## amorphous In-Zn oxide (In:Zn = 1:5), Zn atom (bonded to 4 O at 1.89 to 2.24 Å), defect-free, quenched sample 4
LAK on r2SCAN geometries results
remark: such values missed their lab check; a learned potential made the glass
⁶⁷Zn quadrupolar coupling constant C_Q: 32.3 MHz

## amorphous In-Ga mixed oxide with a molar In-to-Ga ratio of 1:1, O atom (bonded to 2 In and 1 Ga; 2.74 Å from the defect) at an O vacancy (charge +2; the missing O was bonded to 1 In and 2 Ga; nearest metals Ga at 1.8 Å, Ga at 2.3 Å, In at 2.5 Å, In at 3.1 Å and In at 3.4 Å)
DFT (r2SCAN) results
remark: not checked against measurements; a learned potential made the glass; without the cell's charged background, about 0.2 eV higher per unit of positive charge; with the core hole its sign may differ
ΔE_B(O 1s, initial state) with respect to the pristine-film O average: -0.12 eV
initial-state ΔBE(O 1s) vs. the same atom without the defect: 0.17 eV